Calculated properties

Calculations on PdMg$_2$La (space group No. 63) with DFT-r2SCAN yield a number of 5d electrons per lanthanum atom in filled states of 2.6, an E$_F$-referenced center of mass of the occupied La 5d partial DOS of -1.77 eV, a number of 4f electrons per lanthanum atom in filled states of 0.2, an E$_F$-referenced center of mass of the occupied La 4f partial DOS of -1.50 eV, a number of 4d electrons per palladium atom in filled states of 9.5 and an E$_F$-referenced center of mass of the occupied Pd 4d partial DOS of -3.35 eV.
With DFT-r2SCAN, we obtain for PbMgOsO6 (space group P312) a number of 6s electrons per lead atom in filled states of 1.7, an E$_F$-referenced center of mass of the occupied Pb 6s partial DOS of -5.99 eV, a number of 6p electrons per lead atom in filled states of 0.8, an E$_F$-referenced center of mass of the occupied Pb 6p partial DOS of -4.43 eV, a number of 5d electrons per osmium atom in filled states of 4.7 and an E$_F$-referenced center of mass of the occupied Os 5d partial DOS of -6.67 eV.
Calculations on Ti$_2$Zr$_{13}$ (space group No. 2) with DFT-r2SCAN yield a C45 of 6.7 GPa, a C46 of 11.2 GPa and a C56 of 7.8 GPa.
Calculations on Ba2GeTe3 (space group C2/c) with r2SCAN+rVV10 yield a calculated minimum direct band gap with spin-orbit coupling of 1.85 eV.
With r2SCAN+U, we obtain for Cu$_2$Na$_2$Si$_4$O$_{11}$ (space group No. 2) an antiferromagnetic ordering temperature of 1.8 K, a mean-field transition temperature T$_{MF}$ of 24 K and a Curie–Weiss θ of -32 K.
Calculations on Zn$_2$IrLa (space group No. 160) with DFT-r2SCAN yield a mean net atomic charge of La from Bader analysis of 1.48 e, a mean net atomic charge of Ir from Bader analysis of -1.50 e and a mean net atomic charge of Zn from Bader analysis of 0.01 e.
With r2SCAN+rVV10 shifted to the HSE06 gap, we obtain for PaTm$_2$Tl$_2$S$_6$ (space group No. 12) a zero-frequency electronic refractive index of 2.34, an optical permittivity ε$_{opt}$ of 5.50, a refractive index at a wavelength of 589 nm of 2.66, a long-wavelength refractive-index anisotropy of 0.049, a refractive-index anisotropy at 589 nm of 0.319 and an absorption threshold for vertical transitions at α = 1 μm⁻¹ of 2.06 eV.
With DFT-r2SCAN, we obtain for Ru$_3$ZrC (space group No. 221) a bulk elastic modulus of 277 GPa.
With DFT-HSE06, we obtain for C$_{15}$H$_{12}$AuNO$_2$ (space group No. 2) a calculated direct band gap of 3.25 eV, a calculated SOC-corrected band gap of 3.17 eV and a calculated minimum direct band gap with spin-orbit coupling of 3.17 eV.
With r2SCAN shifted to the HSE06 gap with spin–orbit coupling, we obtain for Cs2Pb3Br8 (space group C2/m) a refractive index at 589 nm for light polarized at 3° to a of 2.01, a refractive index n for 589 nm light polarised almost normal to the a–b plane of 2.04 and a refractive index along the b axis at 589 nm of 2.04.